formula & space group & case & functional & min. optical phonon freq. at Γ (imag. as negative) [1/cm] \\
\hline
WTaAl$_{2}$ & P4/mmm & cell parameters taken from TiTaAl$_{2}$ & r²SCAN & 81.22 \\